First-principles data

Compound  Symmetry  System  Functional  Remark  Result
Ag2Cr2S6Sn  C2/m  C2/m ordering, 33% unlike pairs  PBEsol  doubtful: the cells may differ in a second way, such as a distortion that only some of them made, so their differences needn't come from the stated change  volume 19.8 Å³ per atom
SnTe2  I4/mcm  -  PBEsol  -  density 6.795 g/cm³; mean distance to the nearest neighbour 2.966 Å; lattice constant a 6.839 Å; lattice constant c 7.814 Å; mean distance from the Sn site to its 8 nearest neighbours 3.269 Å
ordered Ta0.75Nb0.25N  Imm2  -  rSCAN  -  density of states within about 0.2 eV of the Fermi level 0.033 states/eV per atom
In2Ga3N5  R3m  -0.5% uniaxial strain along [11-20]  GFN1-xTB (tight binding)  -  energy relative to the unstrained cell 0.124 meV/atom; uniaxial stress, positive in tension -0.556 GPa
CoPd5  P-6m2  -  PBEsol+DMFT  -  largest lasting moment of a d shell in the paramagnet 1.851 μB; largest instantaneous moment of a d shell 2.033 μB
AlFe  Pm-3m  -1% uniaxial deformation along [110]  r²SCAN+SOC  -  magnetic moment 0.40 μB per atom
AuIrMnV  Pmmm  -  PBEsol  doubtful  bulk modulus 217 GPa
InGa4As5  Cm  -  r²SCAN  -  hole mass (harmonic mean over directions) 0.101 m_e
fcc Ar  -  at 4 GPa  r²SCAN+rVV10  doubtful  hole mass (harmonic mean over directions) 1.537 m_e
ordered Hf0.75Zr0.25S1.25Te0.75  P3m1  -  MS-PBEl  doubtful: it includes the strain energy of another functional's geometry  formation energy -1.27 eV per atom
C4HgN4NiS4  I-4  -  HSE06  -  largest spin moment on one atom 1.713 μB
ordered CdSe0.75Te0.25  P4/mmm  -  rev-vdW-DF2  -  volume 24.5 Å³ per atom